{"compound": "SnTeS4", "space_group": "P2/m", "system": "sheet, 1 layer", "method": "r²SCAN+D3(BJ)-ATM", "ionization energy [eV]": 6.1}